Calculated properties

Al2GeTe in I-42d / QSGW / least direct gap by QSGW 2.10 eV
InNbO4 in P2/c / QSGW / least direct gap by QSGW 6.37 eV
Ca2In2O5 in Pnma / QSGW / least direct gap by QSGW 4.55 eV
Zn2TeSe in R3m / QSGW / least direct gap by QSGW 2.27 eV; vs experiment: ZnSe0.5Te0.5 (alloy, F-43m): band gap 2.3 eV